formula & space group & case & method & remark & κL along the c axis at 300 K [W/mK] & lab value \\
\hline
r-BN & - & - & r2SCAN+rVV10 & doubtful & 7.909 & BN (hexagonal (α-BN), P63/mmc): thermal conductivity 2.9 W/(m K) (along c) \\
GeSi2 & I41/amd & under an applied pressure of 0.5 GPa & r2SCAN & doubtful: two programs disagree under PBEsol & 53.81 & - \\
PbGe5 & P3m1 & - & PBEsol & doubtful; metallic, and in good metals electrons carry most of the heat; the lattice part leaves out scattering by electrons, so may be too high & 5.135 & - \\
BSeF & P3m1 & - & r2SCAN+D3(BJ) & doubtful: two programs disagree under rev-vdW-DF2 & 1.586 & - \\
HgCu2SiS4 & I-42m & - & r2SCAN & doubtful & 1.251 & - \\
NbAsO5 & P4/n & - & r2SCAN & doubtful & 6.253 & - \\
AlGa2As3 & P3m1 & under an applied pressure of 4 GPa & PBEsol & doubtful: two programs disagree under PBEsol & 29.53 & - \\
ordered Ge0.25Si0.75 & P3m1 & under an applied pressure of 2 GPa & r2SCAN & doubtful: two programs disagree under PBEsol & 62.16 & Ge0.25Si0.75 (alloy, amorphous): thermal conductivity 0.76 W/(m K) (298 K, sputtered film, out-of-plane) \\
ordered Mg0.5Cd0.25Zn0.25Se & I-42m & - & r2SCAN & doubtful & 6.596 & - \\
AlB2As3 & I-4m2 & under an applied pressure of 2.5 GPa & r2SCAN & doubtful: two programs disagree under PBEsol & 70.00 & - \\
TiSiC2 & P-4m2 & - & r2SCAN & doubtful: two programs disagree under PBEsol & 68.63 & - \\
ordered KMgAs0.5Sb0.5 & P4mm & - & r2SCAN & doubtful & 1.211 & - \\
ordered Ga0.5Al0.5As & P3m1 & +0.5% equibiaxial strain in (0001) & PBEsol & doubtful: two programs disagree under PBEsol & 30.02 & unstrained Ga0.5Al0.5As (alloy, F-43m): thermal conductivity 11 W/(m K) (alloy) \\
LiCsO & P4/nmm & - & PBEsol & doubtful: the k-mesh, or the interpolation on it, may be too coarse & 0.293 & - \\
ordered In0.6Al0.4P & R3m & - & r2SCAN & doubtful: two programs disagree under PBEsol & 16.53 & - \\
ordered Mg0.25Hg0.25Zn0.5Te & R3m & - & r2SCAN & doubtful: two programs disagree under PBEsol & 0.911 & - \\
ZrOTe & P4/nmm & - & r2SCAN & doubtful & 1.343 & - \\
Al2CO & R-3m & under an applied pressure of 3 GPa & r2SCAN & doubtful & 16.57 & - \\
Ga3In3P4As2 & P3m1 & - & r2SCAN & doubtful & 12.26 & - \\
HgGa4As4S & R3m & - & PBEsol & doubtful & 2.006 & - \\
ordered Mo0.5W0.5Te2 & P-3m1 & superlattice with a 2 + 2 repeat & rVV10 & doubtful & 1.251 & - \\
wurtzite CdTe & P63mc & under an applied pressure of 2 GPa & r2SCAN & doubtful: two programs disagree under PBEsol & 4.906 & CdTe (F-43m) at ambient pressure: thermal conductivity 6.3 W/(m K) \\
Al3PAs2 & I-4m2 & at 2 GPa & r2SCAN & doubtful: two programs disagree under PBEsol & 49.60 & - \\
Hg2ZnTe3 & I-4m2 & - & r2SCAN & doubtful: two programs disagree under PBEsol & 0.704 & - \\